DFT results

substitutional Sb on the Ni site in amorphous Ni50Zr50, mean across local environments, one per site
functional: PBEsol on r2SCAN geometries
remark: not checked against measurements; a learned potential made the glass; only 1 site gave a value; sites were chosen for an easy hop of the host's atom
binding energy to a neighbouring Ni vacancy (positive if they attract): -0.12 eV
barrier to hop into a neighbouring Ni vacancy: 0.68 eV